DFT results

amorphous SiO2 with 4.1 OH per nm², 1,2,4-triazole adsorbed, 1.45 nm² cell, gas at 10 Pa
functional: transition-state theory on r2SCAN+rVV10
remark: not checked against measurements; one patch of a glass that a learned potential made; the slab has a lower form
log10 of the fractional coverage of physisorbed or chemisorbed intact molecules in equilibrium with the gas at 250 °C, not counting reactions: -1.7

pristine W(110), tetraisopropoxohafnium adsorbed on a full inhibitor layer of acetic acid (bound by AcOH → C2H3O2* + ½ H2; 7.4 per nm²), 1.48 nm² supercell, gas pressure 10 Pa
functional: transition-state theory on optB88-vdW//r2SCAN+rVV10
remark: not checked against measurements; with estimated vibrations
log10 of the fractional coverage of physisorbed or chemisorbed intact molecules in equilibrium with the gas at 250 °C, not counting reactions: -5.7

a-Si$_{3}$N$_{4}$ slab terminated by NH$_{2}$ (4.3 nm⁻²) and NH (4.3 nm⁻²), H2O adsorbed on a full inhibitor layer of acetylacetone (enol) (bound by Hacac + NH2* → C5H7O2* + NH3; 3.4 per nm²), 1.16 nm² supercell, gas pressure 10 Pa
functional: transition-state theory on ωB97M-V//r2SCAN+rVV10
remark: r2SCAN+rVV10 missed its lab check on layers' densities and losses; one patch of a glass that a learned potential made; the slab has a lower form
log10 of the fractional coverage of physisorbed or chemisorbed intact molecules in equilibrium with the gas at 250 °C, not counting reactions: -8.4

a-Al$_{2}$O$_{3}$ slab with 7.2 surface OH per nm², H2 adsorbed on a full inhibitor layer of trichloro(propyl)silane (bound by Si(nPr)Cl3 + H* → SiC3H7Cl2* + HCl; 2.7 per nm²), 1.11 nm² supercell, gas pressure 10 Pa
functional: transition-state theory on r2SCAN+rVV10
remark: this method missed its lab check on layers' densities and losses; one patch of a glass that a learned potential made; the slab has a lower form
log10 of the fractional coverage of physisorbed or chemisorbed intact molecules in equilibrium with the gas at 250 °C, not counting reactions: -7.2

pristine Cu(111), RuO4 adsorbed on a full inhibitor layer of benzenethiol (bound by PhSH → C6H5S* + ½ H2; 5.4 per nm²), less one molecule per cell,, 1.48 nm² supercell, gas pressure 10 Pa
functional: transition-state theory on r2SCAN+rVV10
remark: not checked against measurements; it binds more strongly between the inhibitors; the adsorbed precursor is ionized, so this holds only at about one per cell; with estimated vibrations
log10 of the fractional coverage of physisorbed or chemisorbed intact molecules in equilibrium with the gas at 250 °C, not counting reactions: -3.6

pristine Ru(0001), trichloro(cyclopentadienyl)hafnium adsorbed on a full inhibitor layer of acetic acid (bound by AcOH → C2H3O2* + ½ H2; 7.6 per nm²), less one molecule per cell,, 1.57 nm² supercell, gas pressure 10 Pa
functional: transition-state theory on rev-vdW-DF2//r2SCAN+rVV10
remark: not checked against measurements; with estimated vibrations
log10 of the fractional coverage of physisorbed or chemisorbed intact molecules in equilibrium with the gas at 250 °C, not counting reactions: -11.5

pristine TiN(100), (cyclopentadienyl)trimethoxohafnium adsorbed, 1.16 nm² supercell, gas pressure 10 Pa
functional: transition-state theory on rev-vdW-DF2//r2SCAN+rVV10
remark: not checked against measurements; crowded by its periodic images
log10 of the fractional coverage of physisorbed or chemisorbed intact molecules in equilibrium with the gas at 250 °C, not counting reactions: 0.0